Relaxed structures from a DFT study of these cases:
- the O-P pair (interstitial O and P on Mo's site) in Mo (Im-3m); 108-site supercell
- interstitial O in Mo (Im-3m); 108-site supercell
- P on Mo's site in Mo (Im-3m); 108-site supercell

They can include metastable forms, forms that only their symmetry keeps from distorting, and reference structures, such as a clean host or a free molecule. Many lattices were held, and may come from another functional. Learned potentials proposed many of the starting structures, and made any amorphous part.

A supercell with interstitial O and P in place of Mo (107 Mo, 1 O and 1 P atoms), relaxed in r2SCAN:
109
Lattice="0 -9.4647 -9.4647 9.4647 -9.4647 0 -9.4647 -9.4647 0" pbc="T T T"
Mo 0.007 -22.086 -9.461
Mo 3.157 -18.936 -9.461
Mo -6.322 -15.783 -9.453
Mo -3.147 -12.608 -9.453
Mo -3.162 -18.931 -9.441
Mo 0.005 -18.934 -9.444
Mo -3.17 -15.76 -9.442
Mo 0.002 -15.767 -9.441
Mo 7.897 -17.362 -8.24
Mo 1.568 -23.681 -7.876
Mo -1.58 -23.644 -7.914
Mo -4.733 -20.517 -7.889
Mo -1.577 -20.51 -7.88
Mo 1.587 -20.517 -7.882
Mo 4.752 -20.498 -7.876
Mo -7.92 -17.396 -7.88
Mo -4.747 -17.351 -7.88
Mo 1.581 -17.352 -7.88
Mo -1.581 -17.348 -7.853
Mo 4.715 -17.35 -7.914
Mo -4.742 -14.188 -7.875
Mo -1.578 -14.183 -7.88
Mo 1.588 -14.196 -7.889
Mo 4.732 -14.196 -7.892
Mo 1.605 -11.07 -7.907
Mo -1.533 -11.009 -7.88
Mo -3.154 -22.082 -6.31
Mo 0 -22.098 -6.31
Mo -3.174 -18.93 -6.31
Mo 0.001 -18.93 -6.31
Mo 3.168 -18.929 -6.31
Mo 6.299 -18.896 -6.31
O 7.727 -17.192 -6.31
Mo -6.337 -15.794 -6.31
Mo -3.166 -15.764 -6.31
Mo 0.001 -15.756 -6.31
Mo 3.153 -15.775 -6.31
Mo 9.432 -15.764 -6.31
Mo 6.269 -15.734 -6.31
Mo -6.306 -12.624 -6.31
Mo -3.136 -12.592 -6.31
Mo 0.006 -12.616 -6.31
Mo 3.169 -12.633 -6.31
P 0.253 -9.718 -6.31
Mo 3.151 -9.47 -6.31
Mo -1.581 -17.348 -4.767
Mo -1.577 -20.51 -4.74
Mo 1.587 -20.517 -4.737
Mo -4.747 -17.351 -4.74
Mo 1.581 -17.352 -4.74
Mo 4.715 -17.35 -4.706
Mo -7.896 -14.216 -4.744
Mo -4.742 -14.188 -4.744
Mo -1.578 -14.183 -4.74
Mo 1.588 -14.196 -4.731
Mo 4.732 -14.196 -4.728
Mo 7.885 -14.179 -4.706
Mo 1.605 -11.07 -4.712
Mo 4.732 -11.052 -4.731
Mo -4.713 -11.033 -4.744
Mo -1.533 -11.009 -4.74
Mo 1.545 -7.931 -4.74
Mo -1.567 -7.897 -4.38
Mo -3.162 -18.931 -3.179
Mo 0.005 -18.934 -3.176
Mo -3.17 -15.76 -3.178
Mo 0.002 -15.767 -3.179
Mo -9.458 -12.621 -3.158
Mo -6.302 -12.628 -3.154
Mo -3.147 -12.608 -3.167
Mo 0.005 -12.615 -3.152
Mo -6.308 -9.471 -3.158
Mo 3.15 -9.47 -3.152
Mo 3.143 -6.318 -3.167
Mo 3.159 -15.771 -3.147
Mo 3.163 -12.627 -3.14
Mo 6.307 -12.623 -3.147
Mo -3.162 -9.476 -3.112
Mo 0.003 -9.467 -3.077
Mo -3.158 -6.307 -3.117
Mo 0.011 -6.303 -3.112
Mo -1.587 -17.342 -1.706
Mo 1.581 -17.354 -1.596
Mo -4.738 -14.191 -1.591
Mo -1.576 -14.186 -1.602
Mo 1.583 -14.197 -1.575
Mo 4.726 -14.191 -1.564
Mo -7.873 -11.056 -1.587
Mo 1.592 -11.056 -1.568
Mo -4.733 -11.048 -1.58
Mo -1.575 -11.045 -1.559
Mo 4.732 -11.048 -1.575
Mo 7.89 -11.045 -1.596
Mo -4.744 -7.888 -1.553
Mo 1.581 -7.89 -1.559
Mo 4.721 -7.888 -1.602
Mo -1.576 -4.721 -1.553
Mo 1.583 -4.732 -1.58
Mo -1.587 -7.877 -1.449
Mo 0.003 -18.932 -0.078
Mo -3.158 -15.772 -0.037
Mo 0.011 -15.767 -0.043
Mo -6.302 -12.627 -0.015
Mo -3.158 -12.623 -0.008
Mo 3.163 -12.628 0
Mo -6.314 -9.47 -0.003
Mo 6.303 -9.476 -0.043
Mo 3.159 -6.307 -0.008
Mo 0.005 -3.15 -0.003

A supercell with interstitial O and P in place of Mo (107 Mo, 1 O and 1 P atoms), relaxed in r2SCAN:
109
Lattice="0 -9.4647 -9.4647 9.4647 -9.4647 0 -9.4647 -9.4647 0" pbc="T T T"
Mo 3.151 -25.24 -9.464
Mo -3.154 -22.089 -9.464
Mo -0.001 -22.089 -9.464
Mo 6.311 -22.08 -9.464
Mo -6.314 -18.928 -9.464
Mo -3.167 -18.941 -9.451
Mo 0.012 -18.941 -9.451
Mo 3.159 -18.928 -9.464
Mo -3.167 -15.763 -9.451
Mo 0.012 -15.763 -9.451
Mo 3.159 -15.776 -9.464
Mo -0.001 -12.615 -9.464
Mo 7.887 -17.352 -8.027
Mo -1.577 -23.657 -7.895
Mo 1.57 -23.67 -7.883
Mo -4.74 -20.515 -7.891
Mo -1.577 -20.507 -7.886
Mo 1.586 -20.515 -7.891
Mo 4.74 -20.499 -7.883
Mo -7.883 -17.352 -7.895
Mo -4.733 -17.352 -7.886
Mo -1.577 -17.352 -7.879
Mo 1.578 -17.352 -7.886
Mo 4.728 -17.352 -7.895
Mo -4.74 -14.189 -7.891
Mo -1.577 -14.197 -7.886
Mo 1.586 -14.189 -7.891
Mo 4.74 -14.205 -7.883
Mo -1.577 -11.047 -7.895
Mo 1.57 -11.034 -7.883
Mo -3.157 -22.08 -6.31
Mo 0.002 -22.08 -6.31
Mo -6.306 -18.932 -6.31
Mo -3.155 -18.93 -6.306
Mo 0 -18.93 -6.306
Mo 3.151 -18.932 -6.31
Mo -9.445 -15.755 -6.283
Mo -6.306 -15.772 -6.31
Mo -3.155 -15.774 -6.306
Mo 0 -15.774 -6.306
Mo 3.151 -15.772 -6.31
Mo 6.29 -15.755 -6.283
Mo -6.31 -12.62 -6.309
Mo -3.157 -12.624 -6.31
Mo 0.002 -12.624 -6.31
Mo 3.155 -12.62 -6.309
Mo -3.174 -9.484 -6.283
Mo 0.019 -9.484 -6.283
O -1.577 -7.887 -5.908
Mo -1.577 -20.511 -4.736
Mo 1.581 -20.511 -4.734
Mo -4.736 -17.352 -4.736
Mo -1.577 -17.352 -4.742
Mo 1.581 -17.352 -4.736
Mo 4.692 -17.352 -4.735
Mo -7.891 -14.201 -4.746
Mo -4.736 -14.193 -4.734
Mo -1.577 -14.193 -4.736
Mo 1.581 -14.193 -4.734
Mo 4.736 -14.201 -4.746
Mo 7.887 -14.156 -4.735
Mo -1.577 -11.083 -4.735
Mo -4.728 -11.038 -4.746
Mo 1.573 -11.038 -4.746
Mo 4.728 -11.046 -4.734
Mo 1.618 -7.887 -4.735
P -1.577 -7.887 -4.109
Mo 0.003 -18.933 -3.159
Mo -3.158 -15.771 -3.159
Mo 0.003 -15.771 -3.159
Mo -6.31 -12.62 -3.153
Mo 3.155 -12.62 -3.153
Mo -3.149 -9.459 -3.16
Mo -0.006 -9.459 -3.16
Mo 6.307 -9.468 -3.159
Mo -3.149 -6.316 -3.16
Mo -0.006 -6.316 -3.16
Mo 3.157 -15.769 -3.149
Mo -3.16 -12.617 -3.149
Mo 0.005 -12.617 -3.149
Mo 6.304 -12.622 -3.149
Mo -6.307 -9.47 -3.149
Mo 3.153 -9.47 -3.149
Mo 3.153 -6.304 -3.149
Mo 0.005 -3.157 -3.149
Mo -1.577 -17.352 -1.618
Mo 1.58 -17.352 -1.586
Mo -4.736 -14.193 -1.579
Mo -1.577 -14.195 -1.586
Mo 1.581 -14.193 -1.579
Mo 4.726 -14.191 -1.576
Mo -7.883 -11.046 -1.579
Mo -4.739 -11.049 -1.576
Mo -1.577 -11.042 -1.571
Mo 1.584 -11.049 -1.576
Mo 4.728 -11.046 -1.579
Mo 7.887 -11.044 -1.586
Mo -4.732 -7.887 -1.571
Mo 1.577 -7.887 -1.571
Mo 4.73 -7.887 -1.586
Mo -1.577 -4.733 -1.571
Mo 1.584 -4.726 -1.576
Mo -1.577 -7.887 -1.452
Mo -0.001 -18.929 -0.006
Mo -3.154 -15.775 -0.006
Mo -0.001 -15.775 -0.006
Mo -6.31 -12.62 -0.004
Mo 3.155 -12.62 -0.004
Mo 6.31 -9.464 -0.006

A supercell with interstitial O and P in place of Mo (107 Mo, 1 O and 1 P atoms), relaxed in r2SCAN:
109
Lattice="0 -9.4647 -9.4647 9.4647 -9.4647 0 -9.4647 -9.4647 0" pbc="T T T"
Mo -3.165 -22.086 -9.464
Mo 3.158 -22.081 -9.463
Mo -6.312 -18.94 -9.464
Mo 0.004 -18.941 -9.452
Mo -3.166 -15.771 -9.452
Mo 3.155 -15.779 -9.462
Mo -0.004 -12.62 -9.462
Mo 3.157 -12.617 -9.461
Mo -3.159 -18.933 -9.448
Mo 7.891 -17.349 -8.122
Mo -1.581 -23.657 -7.904
Mo 1.577 -23.663 -7.903
Mo -4.74 -20.515 -7.89
Mo -1.575 -20.512 -7.884
Mo 1.583 -20.512 -7.892
Mo 4.738 -20.501 -7.875
Mo -7.882 -17.356 -7.904
Mo -1.581 -17.355 -7.874
Mo 1.581 -17.354 -7.888
Mo 4.726 -17.351 -7.9
Mo -4.738 -17.349 -7.884
Mo -4.737 -14.191 -7.892
Mo -1.579 -14.194 -7.888
Mo 1.583 -14.192 -7.893
Mo 4.738 -14.206 -7.879
Mo -1.576 -11.049 -7.9
Mo 1.568 -11.036 -7.879
Mo 0.048 -25.192 -6.381
Mo -0.001 -22.085 -6.32
Mo -3.17 -18.945 -6.315
Mo -0.003 -18.935 -6.315
Mo 3.156 -18.937 -6.315
Mo -6.31 -15.775 -6.32
Mo -3.161 -15.777 -6.315
Mo -0.004 -15.779 -6.328
Mo 3.153 -15.78 -6.313
Mo 6.304 -15.797 -6.279
Mo -6.309 -12.619 -6.308
Mo -3.162 -12.618 -6.315
Mo -0.005 -12.621 -6.313
Mo 3.155 -12.62 -6.315
Mo 6.314 -12.636 -6.309
Mo -3.171 -9.48 -6.285
Mo -0.023 -9.47 -6.279
Mo 3.139 -9.46 -6.309
O -1.682 -7.992 -6.119
Mo -1.582 -17.356 -4.756
Mo -7.884 -14.194 -4.758
Mo -1.581 -20.511 -4.741
Mo 1.583 -20.513 -4.739
Mo -4.737 -17.355 -4.741
Mo 1.579 -17.356 -4.743
Mo 4.726 -17.351 -4.699
Mo -4.739 -14.192 -4.739
Mo -1.582 -14.195 -4.743
Mo 1.58 -14.194 -4.746
Mo 4.734 -14.199 -4.746
Mo 7.899 -14.183 -4.723
Mo 4.724 -11.051 -4.733
Mo -4.722 -11.032 -4.731
Mo -1.576 -11.048 -4.699
Mo 1.575 -11.04 -4.746
Mo 1.592 -7.876 -4.723
Mo -1.213 -7.523 -4.224
Mo -0.004 -18.952 -3.172
Mo -3.178 -15.778 -3.172
Mo -0.009 -15.784 -3.181
Mo 3.136 -15.776 -3.158
Mo -6.309 -12.619 -3.155
Mo -3.163 -12.628 -3.155
Mo -0.001 -12.638 -3.158
Mo 3.149 -12.626 -3.155
Mo 6.299 -12.624 -3.156
Mo 9.452 -12.639 -3.166
Mo -6.318 -9.472 -3.155
Mo 3.151 -9.476 -3.156
Mo 6.3 -9.474 -3.17
Mo 3.135 -6.323 -3.166
Mo 6.226 -15.747 -3.105
Mo -3.153 -9.463 -3.143
Mo 0.027 -9.549 -3.105
P 0.196 -6.114 -2.99
Mo -1.581 -17.355 -1.656
Mo 1.574 -17.358 -1.596
Mo -4.742 -14.189 -1.581
Mo -1.584 -14.2 -1.596
Mo 1.577 -14.197 -1.591
Mo 4.715 -14.193 -1.578
Mo -7.879 -11.052 -1.581
Mo -1.588 -11.054 -1.557
Mo 1.582 -11.059 -1.578
Mo 4.723 -11.052 -1.582
Mo -4.729 -11.039 -1.583
Mo 7.885 -11.048 -1.592
Mo -4.744 -7.898 -1.557
Mo 1.582 -7.899 -1.565
Mo 4.726 -7.89 -1.592
Mo -1.589 -4.728 -1.565
Mo 1.595 -4.714 -1.563
Mo -1.591 -7.901 -1.512
Mo 0.005 -18.941 -0.026
Mo -3.167 -15.769 -0.026
Mo 0.003 -15.772 -0.045
Mo 3.15 -15.78 -0.007
Mo -0.005 -12.625 -0.007
Mo 3.149 -9.463 -0.005
Mo 6.297 -9.477 -0.02
Mo -0.011 -6.32 -0.002
Mo -3.154 -3.16 -0.005
